First-principles data

B at the Σ9 (221)[1-10] symmetric tilt grain boundary in fcc Cu, interstitial, 1.3 solute atoms per nm² / PBEsol + Landauer transport (remark: the same calculation in r2SCAN missed its lab check on pure metals' clean boundaries; may not be converged) / specific resistance added to the clean boundary's 0.010 fΩ m² / specific resistance 0.256 fΩ m² / mean electron reflection probability 22.6 % / Landauer conductance per area 0.8822 ×10¹⁵ S/m²
interstitial C at the asymmetric 40.5° grain boundary (5 -14 3)/(-5 -13 6) (Σ23) in bcc Mo, site ranked 1 of 82 from the most stable by a learned potential, 0.66 solute atoms per nm² / PBEsol + Landauer transport (remark: the same calculation in r2SCAN missed its lab check on pure metals' clean boundaries) / specific resistance added to the clean boundary's 0.019 fΩ m² / specific resistance 0.910 fΩ m² / mean electron reflection probability (incident from the (5 -14 3) grain) 53.6 % / mean electron reflection probability (incident from the (-5 -13 6) grain) 53.1 % / Landauer conductance per area 0.5861 ×10¹⁵ S/m²
Al at the symmetric tilt GB in hcp Ru with boundary plane (10-11) and tilt axis [1-210], substitutional at Ru site, 2.53 solute atoms/nm² / PBEsol + Landauer transport (remark: the same calculation in r2SCAN missed its lab check on pure metals' clean boundaries; may not be converged) / specific resistance added to the clean boundary's 0.285 fΩ m² / specific resistance 0.568 fΩ m² / mean electron reflection probability 47.9 % / Landauer conductance per area 0.8421 ×10¹⁵ S/m²